Computed values

DFT-PBEsol run on LaSn₂ (Cmmm) finished: lattice constant a = 4.539 Å, lattice constant b = 15.62 Å, lattice constant c = 4.703 Å, density = 7.497 g/cm³, mean distance to the nearest neighbour = 3.207 Å, shortest distance between two atoms = 3.145 Å
DFT-PBEsol run on LuF₃ (10-10) surface (P-3m1), 6.6 Å film finished: mean distance to the nearest neighbour = 2.132 Å, distance between the film's outermost nuclei = 5.317 Å, shortest distance between two atoms = 2.116 Å
DFT-PBEsol run on elpasolite (K₂NaAlF₆), neutral K-site vacancy (VK), 40-atom cell finished: net spin moment of the cell = 0.977 μB, largest spin moment on one atom = 0.038 μB
DFT-PBE run on Ru₃Ga (P6₃/mmc) finished: density of states within about 0.2 eV of the Fermi level = 1.427 states/eV per atom
DFT (LDA) run on baddeleyite-type NbNO (001) surface (P2₁/c), 5.1 Å film finished: ionization potential = 6.60 eV
PET-OMat-S (machine-learned potential) run on AuCu₂ (P-3m1), neutral Au-site vacancy (VAu), 27-atom cell, Cu-rich finished: formation energy = 0.61 eV
DFT-PBEsol run on Ni₂Cu₃ (100) surface (C2/m), 10.8 Å film finished: density of states within about 0.2 eV of the Fermi level = 1.115 states/eV per atom
DFT-PBE run on Mn2NiZn (P4/mmm) finished: net magnetic moment = 1.89 μB per atom
DFT-PBEsol run on Fe2P-type Pt₂Ge (10-10) surface, 5.9 Å film (remark: doubtful: it includes the strain energy of another functional's geometry) finished: surface energy = 1.64 J/m²
DFT-PBE run on Y₂AlGa₃N₆ (P1) (remark: doubtful: it includes the strain energy of another functional's geometry) finished: energy of mixing from YAl2N3 and YGa2N3 in the Cmc21 structure = 1.350 meV/atom
PW91 run on YAl₂InN₄ (Cmmm) finished: formation energy = -0.88 eV per atom
PET-OMAD-S (machine-learned potential) run on orthorhombic ZnGeN2 (Pna21) finished: formation energy = -0.34 eV per atom
DFT-PBE run on Hf₂SiGeO₈ (Immm) finished: hole mass (harmonic mean over directions) = 1.700 m_e, shear modulus (Hill average) = 112.9 GPa, Young's modulus (Hill average) = 289.8 GPa, highest zone-centre vibration of the computed cell = 802.8 cm⁻¹, energy of mixing from HfGeO4 and HfSiO4 in the Cmmm structure = 0.465 meV/atom, Poisson's ratio (Hill average) = 0.283
DFT (LDA) run on FeNiSi₄ (11-20) surface (R-3m), 3.8 Å film (remark: doubtful) finished: surface energy = 1.87 J/m²
DFT (r2SCAN) run on ordered Zr₀.₅Ti₀.₅O₂ (P2/c), neutral Ti-site vacancy (VTi), 36-atom cell finished: net spin moment of the cell = 4 μB, largest spin moment on one atom = 0.745 μB
DFT-PBE run on MgScGe₂ (010) surface (Amm2), 8.1 Å film finished: work function = 3.65 eV